Calculations on a V_Ge^× center (6-fold site) in ordered Ge1.5Si1.5N4 (R-3m) (28-atom supercell, elemental reference states) with PET-OMat-S (machine-learned potential) yield a defect formation energy of 6.89 eV.

With DFT (r2SCAN), we obtain for a neutral Sn-on-Ge antisite in GeSi2C2Sn (Cm) (36-atom cell, from the pure elements) a defect formation energy of 1.53 eV.

With PBEsol+D3(BJ), we obtain for a neutral Li interstitial in Ga5AlAs6 (Pm) (24-atom cell, from the pure elements) (remark: doubtful: it includes the strain energy of another functional's geometry) a defect formation energy of -0.07 eV.

With DFT (PBEsol), we obtain for a V_Mo^× center (site 2 of 2) in NbMo3N4 (P-6m2) (32-atom supercell, elemental reference states) a defect formation energy of 1.14 eV.